Computed values

| crystal | symmetry | case | functional | remark | result |
|---|---|---|---|---|---|
| CdHg5Te6 | C2 | +2% biaxial strain in the (001) plane | DFT (PBE) | - | hole mass (harmonic mean over directions) 0.635 m_e; energy relative to the unstrained cell 2.274 meV/atom; mean in-plane stress, positive in tension 0.535 GPa |
| scheelite SrWO4 | I41/a | +2.4% uniaxial strain along [001] | mBJ | - | hole mass (harmonic mean over directions) 2.946 m_e |
| bayerite H3AlO3 | - | -2% biaxial strain in the (100) plane | PBE+D3 | - | hole mass (harmonic mean over directions) 1.401 m_e |
| MnBi2S4 | R-3m | - | LAK | doubtful | hole mass (harmonic mean over directions) 0.504 m_e |
| WMo3S8 | No. 187 | on the lattice of WMo3Se8 | rev-vdW-DF2 | - | hole mass (harmonic mean over directions) 0.848 m_e |
| lead hafnium oxide | No. 38 | - | DFT (PBEsol) | - | hole mass (harmonic mean over directions) 0.572 m_e |
| hafnium(IV) silicate | No. 5 | at 4 GPa | optB88-vdW | - | hole mass (harmonic mean over directions) 2.917 m_e |
| AlBN2 | No. 160 | -2% biaxial strain in the (0001) plane | DFT (PBEsol) | doubtful | hole mass (harmonic mean over directions) 0.736 m_e |
| α-trisilicon tetranitride | - | -1.5% uniaxial strain along [11-20], other dimensions held | DFT (PBEsol) | - | hole mass (harmonic mean over directions) 1.404 m_e; uniaxial stress, positive in tension -6.168 GPa |
| W3S4Se2 | - | free-standing 2D crystal | r2SCAN meta-GGA | doubtful | hole mass (harmonic mean over directions) 0.416 m_e |
| Al5AsSb4 | No. 44 | - | DFT (PBEsol) | - | hole mass (harmonic mean over directions) 0.300 m_e |
| Bi2Sc2SeTe5 | - | free-standing 2D crystal | DFT (PBEsol) | - | hole mass (harmonic mean over directions) 0.265 m_e |
| WMoTe4 | No. 187 | - | TASK | - | hole mass (harmonic mean over directions) 0.536 m_e |
| Hf2ZrSiO8 | No. 119 | - | DFT (PBEsol) | - | hole mass (harmonic mean over directions) 2.877 m_e |
| ScY2AlO6 | No. 146 | - | DFT (PBE) | doubtful | hole mass (harmonic mean over directions) 1.894 m_e |
| Al5As2Sb3 | No. 160 | on the lattice of Ga5As2Sb3 | DFT (PBE) | - | hole mass (harmonic mean over directions) 0.199 m_e |